Relaxed structures from a DFT study of In at the Σ7 (321)[-111] symmetric tilt grain boundary in fcc Cu

They can include metastable forms and reference structures, such as a clean host or a free molecule. Learned potentials proposed many of the starting structures, and made any amorphous part.

A slab (200 Cu and 1 In atoms), relaxed in r2SCAN with the first 32 atoms held:
201
Lattice="8.2576 -3.8621 0 8.2576 7.7243 0 0 0 36.37" pbc="T T F"
Cu 4.974 -0.899 16.291
Cu 11.168 -0.899 16.291
Cu 9.103 2.963 16.291
Cu 15.297 2.963 16.291
Cu 6.921 -2.365 17.173
Cu 4.856 1.497 17.173
Cu 11.05 1.497 17.173
Cu 8.985 5.359 17.173
Cu 0.884 0.216 17.443
Cu 7.078 0.216 17.443
Cu 5.014 4.078 17.443
Cu 11.207 4.078 17.443
Cu 2.869 -1.207 17.562
Cu 9.063 -1.207 17.562
Cu 6.998 2.655 17.562
Cu 13.192 2.655 17.562
Cu 5.237 -0.889 18.631
Cu 11.431 -0.889 18.631
Cu 9.366 2.973 18.631
Cu 15.559 2.973 18.631
Cu 3.312 0.571 19.028
Cu 9.506 0.571 19.028
Cu 7.441 4.433 19.028
Cu 13.635 4.433 19.028
Cu 9.502 -2.153 19.629
Cu 7.438 1.709 19.629
Cu 13.631 1.709 19.629
Cu 11.566 5.571 19.629
Cu 7.442 -0.772 19.793
Cu 5.377 3.09 19.793
Cu 11.571 3.09 19.793
Cu 9.506 6.952 19.793
In 6.972 -1.516 5.621
Cu 9.132 -2.857 6.464
Cu 7.066 1.032 6.473
Cu 13.248 1.024 6.501
Cu 11.168 4.879 6.496
Cu 9.115 -0.364 6.848
Cu 2.889 -0.378 6.899
Cu 7.021 3.488 6.897
Cu 13.222 3.497 6.876
Cu 4.929 -1.755 7.309
Cu 2.897 2.113 7.304
Cu 9.095 2.123 7.304
Cu 7.026 5.968 7.309
Cu 4.948 0.727 7.742
Cu 7.014 -3.174 7.773
Cu 11.146 0.723 7.75
Cu 9.074 4.581 7.756
Cu 4.939 3.171 8.216
Cu 11.137 3.173 8.218
Cu 9.067 7.032 8.219
Cu 6.991 -0.653 8.298
Cu 9.075 -2.032 8.757
Cu 7.01 1.839 8.757
Cu 13.202 1.835 8.755
Cu 11.124 5.684 8.766
Cu 2.892 0.454 9.216
Cu 9.09 0.454 9.205
Cu 7.024 4.319 9.226
Cu 13.209 4.314 9.236
Cu 4.949 -0.926 9.703
Cu 11.158 -0.921 9.686
Cu 9.095 2.939 9.693
Cu 15.285 2.931 9.703
Cu 7.021 -2.31 10.169
Cu 4.961 1.555 10.165
Cu 11.153 1.556 10.167
Cu 9.084 5.417 10.177
Cu 0.833 0.165 10.639
Cu 4.963 4.026 10.638
Cu 11.152 4.024 10.646
Cu 7.028 0.176 10.665
Cu 2.896 -1.211 11.133
Cu 9.096 -1.208 11.13
Cu 13.22 2.646 11.132
Cu 7.032 2.653 11.132
Cu 2.9 1.278 11.588
Cu 9.096 1.275 11.591
Cu 7.027 5.134 11.604
Cu 13.221 5.137 11.606
Cu 4.962 -0.094 12.082
Cu 11.158 -0.096 12.077
Cu 9.092 3.766 12.083
Cu 15.285 3.765 12.079
Cu 7.036 -1.481 12.568
Cu 4.972 2.382 12.569
Cu 11.164 2.381 12.573
Cu 9.098 6.245 12.575
Cu 9.094 -2.878 13.034
Cu 7.031 0.988 13.045
Cu 13.222 0.982 13.036
Cu 11.157 4.845 13.035
Cu 2.898 -0.372 13.521
Cu 9.093 -0.373 13.524
Cu 7.028 3.485 13.526
Cu 13.221 3.486 13.525
Cu 4.972 -1.744 13.964
Cu 2.907 2.117 13.958
Cu 9.102 2.117 13.96
Cu 7.037 5.979 13.963
Cu 7.027 -3.119 14.479
Cu 4.963 0.744 14.48
Cu 11.158 0.742 14.48
Cu 9.092 4.605 14.482
Cu 7.053 -0.685 15.018
Cu 4.988 3.177 15.02
Cu 11.182 3.177 15.022
Cu 9.119 7.04 15.022
Cu 9.083 -2.077 15.371
Cu 7.017 1.785 15.377
Cu 13.212 1.784 15.372
Cu 11.146 5.648 15.37
Cu 2.908 0.518 15.897
Cu 9.102 0.519 15.899
Cu 7.037 4.381 15.898
Cu 13.23 4.381 15.899
Cu 7.444 -3.176 20.478
Cu 5.38 0.686 20.479
Cu 11.574 0.686 20.478
Cu 9.509 4.549 20.477
Cu 5.397 -1.774 20.981
Cu 3.333 2.088 20.98
Cu 9.527 2.088 20.98
Cu 7.462 5.951 20.98
Cu 3.298 -0.413 21.389
Cu 9.491 -0.412 21.388
Cu 7.426 3.45 21.387
Cu 13.619 3.45 21.389
Cu 1.249 0.925 21.916
Cu 7.442 0.926 21.916
Cu 5.378 4.789 21.918
Cu 11.571 4.788 21.916
Cu 7.451 -1.522 22.347
Cu 5.386 2.341 22.347
Cu 11.58 2.341 22.347
Cu 9.516 6.202 22.347
Cu 5.368 -0.141 22.867
Cu 11.561 -0.14 22.867
Cu 9.497 3.722 22.866
Cu 15.69 3.722 22.867
Cu 3.312 1.232 23.335
Cu 9.505 1.232 23.336
Cu 7.441 5.095 23.335
Cu 13.634 5.094 23.336
Cu 3.306 -1.251 23.793
Cu 9.499 -1.25 23.792
Cu 7.435 2.612 23.792
Cu 13.628 2.613 23.793
Cu 1.244 0.123 24.289
Cu 7.437 0.122 24.288
Cu 5.373 3.985 24.29
Cu 11.566 3.985 24.289
Cu 7.437 -2.351 24.763
Cu 5.372 1.512 24.762
Cu 11.566 1.511 24.762
Cu 9.502 5.373 24.763
Cu 5.37 -0.978 25.247
Cu 3.305 2.885 25.246
Cu 9.499 2.885 25.246
Cu 7.435 6.747 25.246
Cu 3.305 0.395 25.723
Cu 9.498 0.395 25.723
Cu 7.433 4.257 25.723
Cu 13.627 4.258 25.724
Cu 9.492 -2.077 26.191
Cu 7.428 1.785 26.191
Cu 13.621 1.786 26.192
Cu 11.557 5.647 26.192
Cu 7.432 -0.692 26.676
Cu 5.368 3.17 26.676
Cu 11.561 3.17 26.676
Cu 9.497 7.032 26.676
Cu 7.427 -3.172 27.141
Cu 5.362 0.69 27.141
Cu 11.555 0.69 27.141
Cu 9.491 4.552 27.141
Cu 5.343 -1.804 27.608
Cu 3.278 2.057 27.607
Cu 9.471 2.057 27.607
Cu 7.407 5.92 27.607
Cu 3.272 -0.461 28.144
Cu 9.465 -0.462 28.144
Cu 7.4 3.4 28.143
Cu 13.594 3.401 28.145
Cu 1.22 0.952 28.613
Cu 7.413 0.951 28.613
Cu 5.349 4.814 28.613
Cu 11.542 4.813 28.613
Cu 7.425 -1.517 29.061
Cu 5.361 2.345 29.062
Cu 11.554 2.344 29.061
Cu 9.49 6.207 29.061
Cu 5.358 -0.147 29.467
Cu 11.551 -0.147 29.467
Cu 9.487 3.715 29.466
Cu 15.68 3.715 29.466
Cu 3.328 1.247 29.863
Cu 9.521 1.246 29.863
Cu 7.457 5.109 29.861
Cu 13.65 5.109 29.863

A slab (199 Cu and 1 In atoms), relaxed in r2SCAN with the first 32 atoms held:
200
Lattice="8.2576 -3.8621 0 8.2576 7.7243 0 0 0 36.37" pbc="T T F"
Cu 4.974 -0.899 16.291
Cu 11.168 -0.899 16.291
Cu 9.103 2.963 16.291
Cu 15.297 2.963 16.291
Cu 6.921 -2.365 17.173
Cu 4.856 1.497 17.173
Cu 11.05 1.497 17.173
Cu 8.985 5.359 17.173
Cu 0.884 0.216 17.443
Cu 7.078 0.216 17.443
Cu 5.014 4.078 17.443
Cu 11.207 4.078 17.443
Cu 2.869 -1.207 17.562
Cu 9.063 -1.207 17.562
Cu 6.998 2.655 17.562
Cu 13.192 2.655 17.562
Cu 5.237 -0.889 18.631
Cu 11.431 -0.889 18.631
Cu 9.366 2.973 18.631
Cu 15.559 2.973 18.631
Cu 3.312 0.571 19.028
Cu 9.506 0.571 19.028
Cu 7.441 4.433 19.028
Cu 13.635 4.433 19.028
Cu 9.502 -2.153 19.629
Cu 7.438 1.709 19.629
Cu 13.631 1.709 19.629
Cu 11.566 5.571 19.629
Cu 7.442 -0.772 19.793
Cu 5.377 3.09 19.793
Cu 11.571 3.09 19.793
Cu 9.506 6.952 19.793
In 9.099 -0.349 6.321
Cu 9.123 -2.955 6.476
Cu 13.236 1.042 6.503
Cu 6.942 1.117 6.482
Cu 11.18 4.868 6.508
Cu 2.897 -0.411 6.909
Cu 7.008 3.543 6.904
Cu 13.212 3.494 6.906
Cu 4.957 -1.751 7.314
Cu 2.897 2.082 7.281
Cu 9.056 2.161 7.288
Cu 7.021 6.008 7.308
Cu 11.136 0.725 7.748
Cu 7.011 -3.123 7.756
Cu 4.922 0.713 7.776
Cu 9.07 4.604 7.759
Cu 6.983 -0.662 8.214
Cu 4.925 3.167 8.205
Cu 11.117 3.167 8.224
Cu 9.058 7.031 8.251
Cu 9.054 -2.026 8.741
Cu 6.991 1.844 8.766
Cu 13.195 1.83 8.764
Cu 11.129 5.681 8.771
Cu 2.873 0.458 9.226
Cu 9.075 0.452 9.198
Cu 7.016 4.331 9.23
Cu 13.209 4.319 9.229
Cu 4.948 -0.922 9.701
Cu 11.138 -0.925 9.668
Cu 9.081 2.937 9.684
Cu 15.276 2.947 9.701
Cu 7.017 -2.295 10.163
Cu 4.946 1.56 10.175
Cu 11.14 1.552 10.163
Cu 9.081 5.418 10.183
Cu 7.021 0.172 10.633
Cu 4.951 4.023 10.634
Cu 11.147 4.022 10.646
Cu 0.824 0.169 10.65
Cu 2.89 -1.209 11.133
Cu 9.089 -1.206 11.122
Cu 13.213 2.649 11.13
Cu 7.022 2.656 11.132
Cu 2.893 1.281 11.595
Cu 9.087 1.277 11.593
Cu 7.019 5.141 11.6
Cu 13.216 5.14 11.598
Cu 4.958 -0.093 12.08
Cu 11.148 -0.098 12.066
Cu 9.085 3.765 12.078
Cu 15.278 3.771 12.081
Cu 7.032 -1.475 12.565
Cu 4.965 2.385 12.574
Cu 11.156 2.38 12.571
Cu 9.091 6.246 12.579
Cu 9.088 -2.874 13.033
Cu 7.025 0.986 13.03
Cu 13.215 0.983 13.032
Cu 11.152 4.847 13.034
Cu 2.894 -0.371 13.521
Cu 9.088 -0.372 13.522
Cu 7.024 3.49 13.525
Cu 13.214 3.487 13.523
Cu 4.97 -1.744 13.96
Cu 2.904 2.12 13.962
Cu 9.097 2.117 13.964
Cu 7.031 5.981 13.964
Cu 7.025 -3.117 14.479
Cu 4.961 0.743 14.479
Cu 11.152 0.74 14.473
Cu 9.089 4.604 14.48
Cu 7.052 -0.683 15.018
Cu 4.987 3.178 15.02
Cu 11.179 3.177 15.018
Cu 9.116 7.04 15.022
Cu 9.081 -2.076 15.37
Cu 7.016 1.785 15.37
Cu 13.208 1.784 15.371
Cu 11.145 5.648 15.37
Cu 2.907 0.519 15.897
Cu 9.1 0.519 15.9
Cu 7.036 4.381 15.898
Cu 13.229 4.38 15.896
Cu 7.445 -3.175 20.478
Cu 5.38 0.686 20.478
Cu 11.573 0.686 20.48
Cu 9.509 4.548 20.479
Cu 5.397 -1.774 20.98
Cu 3.333 2.088 20.981
Cu 9.526 2.088 20.981
Cu 7.462 5.951 20.98
Cu 3.298 -0.412 21.388
Cu 9.491 -0.412 21.389
Cu 7.427 3.45 21.389
Cu 13.62 3.45 21.388
Cu 1.25 0.926 21.916
Cu 7.443 0.926 21.916
Cu 5.378 4.788 21.916
Cu 11.571 4.788 21.917
Cu 7.452 -1.522 22.347
Cu 5.387 2.341 22.347
Cu 11.58 2.341 22.347
Cu 9.516 6.203 22.348
Cu 5.369 -0.14 22.867
Cu 11.562 -0.141 22.868
Cu 9.498 3.722 22.868
Cu 15.691 3.721 22.867
Cu 3.313 1.233 23.336
Cu 9.506 1.233 23.336
Cu 7.442 5.095 23.335
Cu 13.635 5.095 23.336
Cu 3.307 -1.25 23.793
Cu 9.5 -1.25 23.793
Cu 7.436 2.612 23.793
Cu 13.629 2.612 23.793
Cu 1.245 0.123 24.289
Cu 7.438 0.123 24.289
Cu 5.374 3.985 24.289
Cu 11.567 3.985 24.29
Cu 7.438 -2.351 24.762
Cu 5.374 1.511 24.763
Cu 11.567 1.511 24.763
Cu 9.502 5.374 24.763
Cu 5.371 -0.977 25.247
Cu 3.306 2.885 25.247
Cu 9.5 2.885 25.247
Cu 7.435 6.747 25.246
Cu 3.305 0.395 25.724
Cu 9.499 0.395 25.724
Cu 7.434 4.257 25.723
Cu 13.628 4.257 25.724
Cu 9.493 -2.077 26.192
Cu 7.429 1.785 26.192
Cu 13.622 1.785 26.192
Cu 11.557 5.647 26.192
Cu 7.434 -0.692 26.676
Cu 5.369 3.17 26.676
Cu 11.562 3.17 26.677
Cu 9.498 7.033 26.677
Cu 7.427 -3.172 27.141
Cu 5.363 0.69 27.142
Cu 11.556 0.69 27.141
Cu 9.492 4.553 27.141
Cu 5.343 -1.805 27.608
Cu 3.279 2.057 27.608
Cu 9.472 2.057 27.608
Cu 7.408 5.92 27.607
Cu 3.273 -0.461 28.145
Cu 9.466 -0.462 28.144
Cu 7.401 3.4 28.143
Cu 13.595 3.401 28.144
Cu 1.221 0.952 28.614
Cu 7.414 0.951 28.613
Cu 5.35 4.813 28.613
Cu 11.543 4.814 28.614
Cu 7.426 -1.517 29.061
Cu 5.362 2.345 29.062
Cu 11.555 2.344 29.062
Cu 9.491 6.207 29.061
Cu 5.359 -0.147 29.467
Cu 11.552 -0.147 29.467
Cu 9.488 3.715 29.466
Cu 15.681 3.715 29.466
Cu 3.329 1.247 29.864
Cu 9.523 1.246 29.863
Cu 7.457 5.109 29.861
Cu 13.651 5.109 29.863

A slab (199 Cu and 1 In atoms), relaxed in r2SCAN with the first 32 atoms held:
200
Lattice="8.2576 -3.8621 0 8.2576 7.7243 0 0 0 36.37" pbc="T T F"
Cu 4.974 -0.899 16.291
Cu 11.168 -0.899 16.291
Cu 9.103 2.963 16.291
Cu 15.297 2.963 16.291
Cu 6.921 -2.365 17.173
Cu 4.856 1.497 17.173
Cu 11.05 1.497 17.173
Cu 8.985 5.359 17.173
Cu 0.884 0.216 17.443
Cu 7.078 0.216 17.443
Cu 5.014 4.078 17.443
Cu 11.207 4.078 17.443
Cu 2.869 -1.207 17.562
Cu 9.063 -1.207 17.562
Cu 6.998 2.655 17.562
Cu 13.192 2.655 17.562
Cu 5.237 -0.889 18.631
Cu 11.431 -0.889 18.631
Cu 9.366 2.973 18.631
Cu 15.559 2.973 18.631
Cu 3.312 0.571 19.028
Cu 9.506 0.571 19.028
Cu 7.441 4.433 19.028
Cu 13.635 4.433 19.028
Cu 9.502 -2.153 19.629
Cu 7.438 1.709 19.629
Cu 13.631 1.709 19.629
Cu 11.566 5.571 19.629
Cu 7.442 -0.772 19.793
Cu 5.377 3.09 19.793
Cu 11.571 3.09 19.793
Cu 9.506 6.952 19.793
Cu 9.112 -2.841 6.508
Cu 7.048 1.021 6.508
Cu 13.241 1.021 6.508
Cu 11.176 4.883 6.507
Cu 2.886 -0.374 6.901
Cu 9.079 -0.374 6.901
Cu 7.015 3.488 6.901
Cu 13.208 3.488 6.901
Cu 4.95 -1.745 7.311
Cu 2.886 2.117 7.311
Cu 9.08 2.117 7.31
Cu 7.015 5.979 7.31
Cu 7.003 -3.139 7.755
Cu 4.939 0.723 7.755
Cu 11.132 0.723 7.755
Cu 9.068 4.586 7.754
Cu 6.99 -0.69 8.222
Cu 4.926 3.172 8.222
Cu 11.119 3.172 8.221
Cu 9.055 7.034 8.221
Cu 9.061 -2.031 8.762
Cu 6.996 1.831 8.763
Cu 13.19 1.831 8.763
Cu 11.125 5.693 8.762
Cu 2.886 0.46 9.226
Cu 9.079 0.46 9.226
Cu 7.015 4.322 9.226
Cu 13.208 4.322 9.226
Cu 4.956 -0.92 9.696
Cu 11.149 -0.919 9.696
Cu 9.085 2.943 9.695
Cu 15.278 2.943 9.695
Cu 7.017 -2.303 10.172
Cu 4.952 1.559 10.172
Cu 11.146 1.559 10.172
Cu 9.081 5.421 10.172
Cu 0.828 0.166 10.642
Cu 7.021 0.166 10.642
Cu 4.957 4.028 10.643
Cu 11.15 4.028 10.642
Cu 2.895 -1.209 11.13
Cu 9.089 -1.209 11.13
Cu 7.024 2.653 11.129
Cu 13.218 2.653 11.13
Cu 2.896 1.278 11.598
Cu 9.089 1.278 11.598
Cu 7.025 5.14 11.597
Cu 13.218 5.14 11.598
Cu 4.959 -0.094 12.081
Cu 11.152 -0.094 12.08
Cu 9.088 3.768 12.08
Cu 15.281 3.768 12.081
Cu 7.031 -1.478 12.573
Cu 4.967 2.384 12.573
Cu 11.16 2.384 12.573
Cu 9.095 6.246 12.573
Cu 9.09 -2.877 13.033
Cu 7.026 0.985 13.033
Cu 13.219 0.985 13.034
Cu 11.155 4.848 13.033
Cu 2.896 -0.373 13.523
Cu 9.089 -0.373 13.523
Cu 7.025 3.49 13.522
Cu 13.218 3.49 13.524
Cu 4.97 -1.743 13.964
Cu 2.906 2.119 13.963
Cu 9.099 2.119 13.963
Cu 7.034 5.981 13.963
Cu 7.026 -3.118 14.481
Cu 4.962 0.744 14.481
Cu 11.154 0.744 14.481
Cu 9.09 4.607 14.481
Cu 7.052 -0.683 15.02
Cu 4.988 3.178 15.021
Cu 11.18 3.178 15.02
Cu 9.116 7.041 15.021
Cu 9.081 -2.077 15.37
Cu 7.017 1.786 15.37
Cu 13.21 1.786 15.371
Cu 11.146 5.647 15.37
Cu 2.907 0.518 15.897
Cu 9.1 0.518 15.896
Cu 7.036 4.381 15.898
Cu 13.229 4.381 15.899
Cu 7.444 -3.175 20.476
Cu 5.38 0.688 20.477
Cu 11.573 0.687 20.477
Cu 9.508 4.55 20.477
Cu 5.397 -1.773 20.98
Cu 3.333 2.089 20.98
Cu 9.525 2.089 20.979
Cu 7.461 5.952 20.979
Cu 3.297 -0.411 21.387
Cu 9.49 -0.412 21.39
Cu 7.424 3.45 21.39
Cu 13.62 3.451 21.389
Cu 1.248 0.926 21.918
Cu 7.44 0.926 21.919
Cu 5.376 4.788 21.916
Cu 11.57 4.788 21.916
Cu 7.45 -1.521 22.346
Cu 5.385 2.34 22.349
Cu 11.579 2.34 22.347
Cu 9.514 6.204 22.348
Cu 5.368 -0.138 22.867
Cu 11.559 -0.14 22.866
Cu 9.495 3.722 22.866
Cu 15.689 3.723 22.867
Cu 3.311 1.234 23.334
Cu 9.503 1.233 23.334
Cu 7.439 5.097 23.335
Cu 13.634 5.098 23.336
Cu 9.496 -1.251 23.796
Cu 3.305 -1.249 23.789
Cu 7.431 2.612 23.797
Cu 13.628 2.614 23.793
Cu 1.242 0.125 24.291
Cu 7.434 0.122 24.295
Cu 5.371 3.986 24.288
Cu 11.567 3.987 24.286
Cu 7.436 -2.348 24.764
Cu 5.369 1.512 24.767
Cu 11.564 1.513 24.76
Cu 9.499 5.377 24.758
Cu 5.369 -0.976 25.246
Cu 3.302 2.885 25.245
Cu 9.497 2.887 25.241
Cu 7.434 6.75 25.248
Cu 3.302 0.392 25.723
Cu 9.494 0.396 25.72
Cu 7.434 4.264 25.721
Cu 13.627 4.26 25.723
Cu 9.483 -2.081 26.197
Cu 7.427 1.783 26.196
Cu 13.623 1.788 26.19
Cu 11.55 5.646 26.185
Cu 7.424 -0.702 26.702
Cu 5.369 3.172 26.675
Cu 11.561 3.171 26.672
Cu 9.492 7.03 26.679
Cu 5.363 0.683 27.145
Cu 11.564 0.695 27.136
Cu 9.492 4.553 27.14
Cu 7.418 -3.16 27.153
Cu 5.336 -1.803 27.602
Cu 3.287 2.052 27.599
Cu 9.475 2.064 27.6
Cu 7.404 5.933 27.617
Cu 3.273 -0.47 28.146
Cu 9.49 -0.455 28.105
Cu 7.399 3.421 28.13
Cu 13.592 3.412 28.141
Cu 1.232 0.923 28.608
Cu 7.397 0.997 28.611
Cu 5.349 4.829 28.615
Cu 11.544 4.809 28.614
Cu 11.543 2.341 29.061
Cu 5.352 2.363 29.061
Cu 9.489 6.187 29.062
Cu 5.323 -0.127 29.481
Cu 11.558 -0.14 29.463
Cu 9.482 3.696 29.466
Cu 15.677 3.694 29.494
In 7.689 -1.363 29.836
Cu 9.501 1.209 29.861
Cu 3.312 1.263 29.864
Cu 7.456 5.093 29.871
Cu 13.64 5.116 29.872
